## InGaZnO<sub>4</sub> in a low-density amorphous state at 5.53 g/cm³, Ga atom (bonded to 4 O at 1.84 to 1.92 Å), no defects, quench #4
r²SCAN results
remark: such values missed their lab check; a learned potential made the glass
C_Q (e²qQ/h) of ⁷¹Ga: 13.3 MHz
electric-field-gradient (EFG) asymmetry η: 0.44